Calculated properties

Crystal; Space group; Method; Result
Cu2Sc2Ge4O13; #11; r²SCAN; "nearest neighbours (Ge–O) 1.72 Å; nearest neighbours (Cu–O) 1.93 Å; nearest neighbours (Sc–O) 2.07 Å"
Pb3Te2Cl2; #12; HSE; "theoretical least direct gap 1.56 eV; theoretical band gap with spin-orbit coupling 0.84 eV; theoretical least direct gap with spin-orbit coupling 0.84 eV"